Computed values

r2SCAN+rVV10 predicts that initially bare Si(111), with adatoms and rest atoms (2×2), after adsorbing 5.2 Br per nm² (1.53 nm² cell) (remark: a rebuilt layer, which a real surface needn't reach; from a provisional projection) has an initial mean ICOHP of intact Si–Si backbonds, surface Si later bonded to 1 added Br of -4.93 eV and an ICOHP_avg,after of retained Si–Si back bonds for surface Si coordinated by 1 added Br of -5.10 eV.
r2SCAN+rVV10 predicts that rearranged a-Si<sub>3</sub>N<sub>4</sub> with F and NH, loaded with 6.9 adsorbed HF per nm² (lateral cell area of 1.16 nm²) (remark: a rebuilt layer, which a real surface needn't reach; from a provisional projection; one patch of a glass that a learned potential made) has an initial-state average ICOHP of the back bonds to Si left unbroken, for surface N that gains 1 added H neighbors of -7.90 eV and a mean ICOHP of the intact N–Si back bonds after modification, for surface N bonded to 1 added H of -8.52 eV.